Calculated properties

At the PET-OMat-S (machine-learned potential) level, Cs2ZnCl4 in I4/mmm shows a bulk modulus of 14 GPa.